Simulation summary

With r2SCAN+rVV10, we obtain for Sr2RhCu (R3m) a net spin moment of 0.0 Bohr magnetons per atom. With r2SCAN+rVV10, we obtain for ThS<sub>2</sub> (#164) a net spin moment of 0.0 Bohr magnetons per atom. Calculations on Pb<sub>2</sub>Ti<sub>3</sub>O<sub>8</sub> (#55) with r2SCAN yield a net spin moment of 0.0 Bohr magnetons per atom. With r2SCANh, we obtain for Ba<sub>14</sub>PbBi<sub>6</sub>In<sub>6</sub>UO<sub>42</sub> (#148) a net spin moment of 0.0 Bohr magnetons per atom. With r2SCAN, we obtain for Sc<sub>5</sub>Ir<sub>4</sub>Ga (#83) a net spin moment of 0.0 Bohr magnetons per atom. Calculations on SnSi2Se4S2 (Ibam) with r2SCAN yield a net spin moment of 0.0 Bohr magnetons per atom. Calculations on InAlO<sub>3</sub> (#148) with r2SCAN yield a net spin moment of 0.0 Bohr magnetons per atom. With r2SCAN, we obtain for Li9N2Br3 (R-3c) a net spin moment of 0.0 Bohr magnetons per atom.